Calculated properties

## amorphous multicomponent oxide with In, Ga and Zn cations in a mole ratio of 1:1:4, O atom (bonded to 4 Zn; 3.55 Å from the defect) at an O vacancy holding one H (charge -1; as H on metal; the missing O was bonded to 1 Ga and 2 Zn; nearest metals Zn at 1.6 Å, Zn at 1.7 Å, Zn at 2.1 Å, Zn at 2.2 Å and Zn at 3.3 Å)
HSE06 on r2SCAN geometries results
remark: such values missed their lab check; a learned potential made the glass; it may ionize in a larger cell; metals trap two of the electrons, and in HSE06 such forms are almost never as stable as charge +1; includes a lasting rearrangement of the glass
quadrupole coupling C_Q of ¹⁷O: 2.72 MHz

## a-InGaZnO₄ at a low density of 5.24 g/cm³, O atom (bonded to 1 In, 1 Ga and 1 Zn; 2.60 Å from the defect) at interstitial H (charge -1; as H on metal; nearest metals Zn at 1.8 Å, In at 1.9 Å, Zn at 2.7 Å, Ga at 2.7 Å and In at 2.8 Å)
LAK on r2SCAN geometries results
remark: such values missed their lab check; a learned potential made the glass; usually not the lowest form at this charge; includes a lasting rearrangement of the glass
quadrupole coupling C_Q of ¹⁷O: 4.95 MHz

## amorphous In-Ga-Zn oxide (In:Ga:Zn = 1:3:2), O atom (bonded to 3 Ga; 2.71 Å from the defect) at an O vacancy holding one H (charge +1; as H on metal; the missing O was bonded to 3 Ga; nearest metals Ga at 1.7 Å, Ga at 1.9 Å, Ga at 2.0 Å, Zn at 3.5 Å and Zn at 3.5 Å)
LAK on r2SCAN geometries results
remark: such values missed their lab check; a learned potential made the glass
quadrupole coupling C_Q of ¹⁷O: 5.86 MHz

## amorphous In-Ga-O with In:Ga = 3:1, O atom (bonded to 3 In and 1 Ga at 1.91 to 2.28 Å), defect-free, quenched sample 2
HSE06 on r2SCAN geometries results
remark: such values missed their lab check; a learned potential made the glass
quadrupole coupling C_Q of ¹⁷O: 3.04 MHz

## amorphous-phase In₂O₃, O atom (bonded to 3 In; 3.71 Å from the defect) at interstitial H (charge +1; as a hydroxyl; nearest metals In at 2.7 Å, In at 2.7 Å, In at 2.7 Å, In at 2.8 Å and In at 2.9 Å)
r2SCAN results
remark: such values missed their lab check; a learned potential made the glass
quadrupole coupling C_Q of ¹⁷O: 4.68 MHz
field-gradient asymmetry η: 0.07

## amorphous In-Ga oxide (In:Ga = 1:2), O atom (bonded to 2 In and 1 Ga at 1.81 to 2.10 Å), defect-free, quenched sample 1
r2SCAN results
remark: such values missed their lab check; a learned potential made the glass
quadrupole coupling C_Q of ¹⁷O: 5.00 MHz
field-gradient asymmetry η: 0.32

## amorphous multicomponent oxide with In, Ga and Zn cations in a mole ratio of 3:1:2, O atom (neighbours Ga at 1.90 Å (which has 4 O), Zn at 2.11 Å (4 O), In at 2.25 Å (5 O), In at 2.26 Å (6 O); 2.52 Å from the defect) at an O vacancy holding one H (charge -1; as H on metal; the missing O was bonded to 2 In, 1 Ga and 1 Zn; nearest metals Zn at 1.9 Å, Ga at 2.0 Å, In at 2.1 Å, In at 2.4 Å and Ga at 3.4 Å)
r2SCAN results
remark: such values missed their lab check; a learned potential made the glass; it may ionize in a larger cell; metals trap two of the electrons, and in HSE06 such forms are almost never as stable as charge +1
quadrupole coupling C_Q of ¹⁷O: 1.42 MHz
field-gradient asymmetry η: 0.83

## amorphous In-Ga oxide (In:Ga = 1:1), O atom (bonded to 3 Ga at 1.90 to 1.96 Å), defect-free, quenched sample 2
r2SCAN with semicore states results
remark: such values missed their lab check; a learned potential made the glass
quadrupole coupling C_Q of ¹⁷O: 4.34 MHz

## amorphous multicomponent oxide with In, Ga and Zn cations in a mole ratio of 1:3:6, O atom (bonded to 2 Ga and 1 Zn at 1.82 to 2.00 Å), defect-free, quenched sample 1
r2SCAN results
remark: such values missed their lab check; a learned potential made the glass
quadrupole coupling C_Q of ¹⁷O: 5.14 MHz
field-gradient asymmetry η: 0.59

## amorphous In-Zn-O with In:Zn = 2:1, O atom (bonded to 2 In and 2 Zn; 2.43 Å from the defect) at interstitial H (charge +1; as a hydroxyl; nearest metals Zn at 2.4 Å, Zn at 2.5 Å, In at 2.6 Å, In at 2.7 Å and In at 2.9 Å)
r2SCAN results
remark: such values missed their lab check; a learned potential made the glass
quadrupole coupling C_Q of ¹⁷O: 3.80 MHz
field-gradient asymmetry η: 0.69

## amorphous In-Ga-Zn oxide (In:Ga:Zn = 1:1:2), O atom (bonded to 2 Ga and 1 Zn at 1.84 to 1.92 Å), defect-free, quenched sample 2
r2SCAN results
remark: such values missed their lab check; a learned potential made the glass
quadrupole coupling C_Q of ¹⁷O: 3.66 MHz
field-gradient asymmetry η: 0.89

## amorphous In-Zn-O with In:Zn = 1:3, O atom (bonded to 4 Zn; 3.68 Å from the defect) at interstitial H (charge -1; as a hydroxyl; nearest metals Zn at 2.4 Å, Zn at 2.5 Å, Zn at 2.6 Å, Zn at 2.6 Å and Zn at 2.7 Å)
r2SCAN results
remark: such values missed their lab check; a learned potential made the glass; it may ionize in a larger cell; metals trap two of the electrons, and in HSE06 such forms are almost never as stable as charge +1
quadrupole coupling C_Q of ¹⁷O: 3.39 MHz
field-gradient asymmetry η: 0.23

## amorphous multicomponent oxide with In, Ga and Zn cations in a mole ratio of 4:1:1, O atom (bonded to 3 In and 1 Ga at 1.85 to 2.34 Å), defect-free, quenched sample 1
HSE06 on r2SCAN geometries results
remark: such values missed their lab check; a learned potential made the glass
quadrupole coupling C_Q of ¹⁷O: -2.58 MHz

## amorphous multicomponent oxide with In, Ga and Zn cations in a mole ratio of 2:2:1, O atom (bonded to 4 In; 3.46 Å from the defect) at interstitial H (charge -1; as a hydroxyl; nearest metals Ga at 2.7 Å, In at 2.7 Å, In at 2.8 Å, In at 2.9 Å and In at 3.1 Å)
r2SCAN results
remark: such values missed their lab check; a learned potential made the glass; metals trap two of the electrons, and in HSE06 such forms are almost never as stable as charge +1
quadrupole coupling C_Q of ¹⁷O: 2.86 MHz
field-gradient asymmetry η: 0.58

## amorphous multicomponent oxide with In, Ga and Zn cations in a mole ratio of 10:1:1, O atom (bonded to 4 In; 3.57 Å from the defect) at an O vacancy (charge +2; the missing O was bonded to 4 In; nearest metals In at 2.3 Å, In at 2.4 Å, In at 2.4 Å, In at 2.8 Å and In at 3.4 Å)
LAK on r2SCAN geometries results
remark: such values missed their lab check; a learned potential made the glass
quadrupole coupling C_Q of ¹⁷O: 1.89 MHz

## amorphous Ga-Zn-O with Ga:Zn = 5:1, O atom (bonded to 3 Ga; 3.43 Å from the defect) at interstitial H (charge -1; as H on metal; nearest metals Ga at 1.6 Å, Ga at 2.4 Å, Ga at 2.9 Å, Ga at 3.0 Å and Zn at 3.1 Å)
r2SCAN results
remark: such values missed their lab check; a learned potential made the glass; usually not the lowest form at this charge
quadrupole coupling C_Q of ¹⁷O: 5.73 MHz
field-gradient asymmetry η: 0.36